{"formula": "gaseous Zr(O)H", "case": "name: hydridooxozirconium", "xc": "binary-encounter-Bethe (BEB) theory on G0W0 levels//ωB97X-D3(BJ)", "remark": "not checked against measurements", "total electron-impact ionization cross section at 8 eV [Å²]": 0.207, "total electron-impact ionization cross section at 10 eV [Å²]": 0.605, "total electron-impact ionization cross section at 12 eV [Å²]": 1.31, "total electron-impact ionization cross section at 15 eV [Å²]": 2.73, "total electron-impact ionization cross section at 20 eV [Å²]": 4.49, "total electron-impact ionization cross section at 30 eV [Å²]": 6.38}
{"formula": "all-amorphous Al2O3-on-InGaZnO4 stack", "case": "In on Al's site (charge 0; 1.4 Å into the amorphous Al2O3 from the interface; nearest its centre are In at 0.0 Å, O at 2.0 Å and O at 2.0 Å) in a stack", "xc": "PBEsol on HSE06 geometries", "remark": "atoms' shifts narrowly missed their lab check; one small model of the interface; includes a wider rearrangement of the stack; atoms move off their sites", "initial-state Al 2p binding-energy shift caused by the defect (one atom 3.1 Å from the defect's centre, the lower in value of 2 sorts there) [eV]": -0.25, "initial-state Al 2p binding-energy shift caused by the defect (one atom 3.1 Å from the defect's centre, the higher in value of 2 sorts there) [eV]": 0.08, "initial-state Al 2p binding-energy shift caused by the defect (one atom 3.2 Å from the defect's centre, the lower in value of 2 sorts there) [eV]": -0.07, "initial-state Al 2p binding-energy shift caused by the defect (one atom 3.2 Å from the defect's centre, the higher in value of 2 sorts there) [eV]": 0.22, "initial-state Al 2p binding-energy shift caused by the defect (one atom 3.3 Å from the defect's centre, the lower in value of 2 sorts there) [eV]": 0.07, "initial-state Al 2p binding-energy shift caused by the defect (one atom 3.3 Å from the defect's centre, the higher in value of 2 sorts there) [eV]": 0.13}
{"formula": "aqueous species Ta(C2H2O3)(OH)4⁻", "case": "distorted octahedral, singlet, ligand bound by 1 alcohol O and 1 carboxyl O; ligand, in any protonation state: glycolate", "xc": "B3LYP-D4/C-PCM with no outer waters", "highest harmonic wavenumber [cm-1]": 3834}
{"formula": "aqueous H2O2 oxidation, with HCl participating, of the Si–Ge bond in a cluster mimicking SiGe (SiH(OH)2-GeH3)", "case": "3 further explicit waters, etchant at 1 mol/L, its parts already together, multistep oxidation", "xc": "PBE0-D3(BJ)/SMD//B3LYP-D4", "remark": "this method missed its lab check", "Gibbs energy of the product complex relative to the separated reactants (25 °C) [kJ/mol]": -457.6}
{"formula": "isolated Ag adatom at the B-type step (triangular microfacet) on Au(111)", "xc": "r2SCAN+rVV10", "remark": "this method missed its lab check on metal adatoms", "adsorption energy at the step's foot, from the free atom (negative if bound) [eV]": -3.137}
{"formula": "bare (-111) surface of monoclinic ZrO2", "case": "O atom (in CH3O; bonded to C, and to 2 Zr of the surface) of reacted SiMe3(OMe) (split into C3H9Si (on O) and CH3O (on Zr)), coverage 0.75 per nm²", "xc": "r2SCAN ΔSCF on r2SCAN+rVV10 geometries", "remark": "not checked against measurements; other products may be lower", "core-level O 1s binding-energy shift (relative to O bonded to C and Si in gaseous SiMe3(OMe)) [eV]": -1.61, "initial-state part of the O 1s shift (relative to O bonded to C and Si in gaseous SiMe3(OMe)) [eV]": 0.43, "final-state (screening) part of the O 1s shift (relative to O bonded to C and Si in gaseous SiMe3(OMe)) [eV]": -2.04}
{"formula": "an O vacancy holding one H in amorphous In-Al-Zn oxide (In:Al:Zn = 3:1:2)", "case": "charge 0, with H bonded to Zn at 1.71 Å, Al at 1.95 Å, Al at 1.96 Å, and 2.61 Å from the nearest O", "xc": "r2SCAN", "remark": "a learned potential made the glass", "Bader charge of H [e]": -1.00}
{"formula": "clean Cu(100) surface", "case": "recoil ejection of Cu from the surface, kick 50° from the outward normal at a random open azimuth to the Cu atom, which has 8 Cu-Cu bonds to the surface and is outermost, 1.01 nm² cell at 0 K", "xc": "r2SCAN", "mean length of its Cu-Cu bonds to the surface (before the kick) [Å]": 2.50, "Bader charge of the kicked Cu (before the kick) [e]": -0.02, "mean Bader charge of the Cu bonded to it (before the kick) [e]": 0.00}
{"formula": "C dangling bond (backed by three C, a C on a Si site of the top layer) with Sb in place of the C near the interface of SiO2 on the polar faces of 4H-SiC (model 4)", "case": "1.1 Å into the 4H-SiC from interface 1, the Si face, (0001), of 4H-SiC against SiO2", "xc": "HSE06", "remark": "one site in one model; one charge is only metastable; this method missed its lab check", "transition level above valence band of 4H-SiC (+2/+1) [eV]": -0.82, "transition level above valence band of 4H-SiC (+1/0) [eV]": -0.03}
{"formula": "alpha-GaN", "case": "molybdenum interstitial, charge +1, spin 1/2, about C3v symmetry, nucleus: Ga with 4 N at 1.93 to 1.95 Å, 3.78 Å from the atom with the most spin, mean of 3 alike", "xc": "PBEsol on HSE06 geometries", "remark": "the sign means little, as η is near 1", "quadrupole coupling eQVzz/h of ⁶⁹Ga [MHz]": 2.24}
{"formula": "Si-site In near the a-SiO2/a-InGaZnO4 interface", "case": "2.1 Å into the amorphous SiO2 from interface 1, at a site bonded to 4 O", "xc": "HSE06", "remark": "one site in one model; shallow levels aren't counted; includes a wider rearrangement of the stack; its depth differs with its charge", "stable charge with the Fermi level at the VBM of amorphous InGaZnO4 [e]": 1, "stable charge with the Fermi level at the CBM of amorphous InGaZnO4 [e]": -1}
{"formula": "O-vacancy defect in an a-Ga-Zn-O film composition of Ga:Zn = 5:1 (atomic)", "case": "Fermi level at the conduction band minimum, against ½O2", "xc": "r2SCAN", "remark": "a learned potential made the glass; not checked against measurements", "standard deviation over samples of the formation energy at the most stable site (charge +2) [eV]": 0.20}
{"formula": "Mo in place of one Si atom in the top plane of the Ni/Si-terminated NiSi(010) surface", "case": "axes b < a < c", "xc": "r2SCAN+rVV10 on rescaled rev-vdW-DF2 geometries", "remark": "the same calculation in rev-vdW-DF2 missed its lab check on pure metals", "substitution energy (Mo taken from solid Mo, Si returned to solid Si) [eV]": 2.39, "segregation energy (from the like site 5.0 Å deep, negative if this site is favored) [eV]": -0.68}
{"formula": "bixbyite In2O3", "sg": "Ia-3", "case": "Au on In's site, S6-symmetric In site, charge +2", "xc": "r2SCAN + T-matrix", "remark": "not checked against measurements; the defect's scattering is probably a little low; a charged defect's resonance can depend on the cell's size", "lowest resonant phonon-scattering frequency (sharp or broad, from the scattering phase shifts) [THz]": 3.7}
{"formula": "a single Pd adatom at an A step (with a square microfacet) of Ag(111)", "xc": "transition-state theory on PBEsol with r2SCAN+rVV10's prefactor", "remark": "the same calculation in r2SCAN+rVV10 missed its lab check on barriers", "rate per path of descending the step by a hop (25 °C) [s⁻¹]": 0.19, "rate per path of descending the step by a hop (100 °C) [s⁻¹]": 76, "rate per path of descending the step by a hop (250 °C) [s⁻¹]": 68000, "rate per path of descending the step by a hop (400 °C) [s⁻¹]": 3e+06}
{"formula": "OH-terminated anatase TiO2(001) (4.7 terminal OH nm⁻²)", "case": "surface Ti atom (bonded to 6 O; 1.5 Å below the adsorbate-free surface's top heavy atom) beside the adsorbed product of the step O-H* + Ti(OMe)4 → O-Ti(OMe)3* + MeOH, coverage 0.78 per nm²", "xc": "r2SCAN ΔSCF on r2SCAN+rVV10 geometries", "remark": "its lab check passed, but had no case like this; the real surface's full reconstruction is left out; the product may have lower forms; less sure, as electrons probably drifted into a level that the hole pulls down; less sure for a transition metal in a compound", "core-level Ti 2p3/2 binding-energy shift (relative to the substrate's own line) [eV]": 0.03, "final-state (screening) part of the Ti 2p3/2 shift (relative to the substrate's own line) [eV]": 0.17}